Computed values

| Crystal | Space group | System | Method | Remark | Result |
|---|---|---|---|---|---|
| PbHf₃O₇ | No. 11 | - | DFT (PBEsol) | - | volume 14 Å³ per atom |
| ordered Mg₀.₇₅Zn₀.₂₅O (100) | No. 44 | 5.2 Å slab | DFT (PBEsol) | - | surface energy 1.2 J/m² |
| BaMgAg | No. 139 | - | DFT (PBEsol) | - | bulk modulus 25 GPa |
| WTi₂VO₈ | No. 65 | - | DFT (PBEsol) | not the ground state | density of states within about 0.4 eV of the Fermi level 0.493 states/eV per atom; spin polarisation near the Fermi level 40.71 %; largest spin moment on one atom 1.472 μB |
| LaYAg₂ (110) | No. 225 | 10.4 Å slab | r²SCAN+SOC | - | density of states within about 0.2 eV of the Fermi level 0.950 states/eV per atom |
| Ti₂MoAu (110) | No. 225 | 11.1 Å slab | DFT (LDA) | - | work function 4.7 eV |
| Nb₈In (100) | No. 139 | 14.7 Å slab | DFT (PBEsol) | - | work function 4.0 eV |
| Sc₅Ir₄Ga (110) | No. 123 | 9.1 Å slab | DFT (r2SCAN) | - | work function 4.0 eV |
| RuCoCu₂Al₄ | No. 99 | point defect Zn_{Al} (next to 6 Al, 4 Co and 4 Cu), 1 in every 16 substituted | DFT (PBEsol) | - | density of states within about 0.4 eV of the Fermi level 0.347 states/eV per atom; spin polarisation near the Fermi level 0.31 %; net spin moment of the cell 0.221 μB; largest spin moment on one atom 0.078 μB |
| Pd₂TeSe₆ | No. 162 | - | DFT (r2SCAN) | doubtful: it relaxed to a cell whose proportions differ from the given one's by over 8% | formation energy -0.2 eV per atom |
| NaIn₂GaI₄ | No. 10 | neutral point defect V_{Ga}, 32 atoms per supercell | DFT (PBEsol) | - | computed widest gap near the Fermi level 1.315 eV; computed gap between filled and empty levels 0.000 eV |
| ordered CdS₀.₈Se₀.₂ (112̄0) | No. 166 | 7.7 Å slab | vdW-DF | - | computed band gap 0.3 eV |
| Y₃Te₂S₂ | No. 12 | - | PET-OMat-S (machine-learned potential) | - | volume 28 Å³ per atom |
| VIr₇ | No. 225 | - | r²SCAN+D3(BJ) | - | density of states within about 0.4 eV of the Fermi level 0.746 states/eV per atom |
| ZnCu₄NiSe₈ | No. 160 | - | TM | doubtful: it includes the strain energy of another functional's geometry | formation energy 0.0 eV per atom |
| MgCd₂SeTe₂ | No. 1 | point defect S_{Se} (next to 2 Cd and 2 Mg), 1 in every 6 substituted | DFT (r2SCAN) | - | substitution energy -0.1 eV |